Within PBEsol on r2SCAN+rVV10 geometries, a free-standing (110) film of 7 cation layers cut from tetragonal (P42/nmc) HfO2 (indexed on a 3.6 × 3.6 × 5.2 Å cell, bare, held to its symmetry) (remark: not checked against measurements; keeps its phase only while its symmetry is held) is found to have a surface energy (mean of both faces) of 1.86 J/m², an energy relative to the bulk monoclinic (P21/c) phase of 566.8 meV per cation and a magnitude of the difference between its faces' vacuum levels of 0.00 eV. Within r2SCAN on r2SCAN+rVV10 geometries, a free-standing (110) slab of tetragonal (P42/nmc) ZrO₂ with 4 cation layers (Miller indices based on a 3.6 × 3.6 × 5.2 Å unit cell, in-plane lattice constants relaxed with symmetry imposed, areas taken before relaxation, unpassivated) (remark: not checked against measurements; keeps its phase only while its symmetry is held) is found to have a surface energy (mean of both faces) of 2.04 J/m², an energy relative to the bulk monoclinic (P21/c) phase of 921.0 meV per cation and a magnitude of the difference between its faces' vacuum levels of 0.00 eV.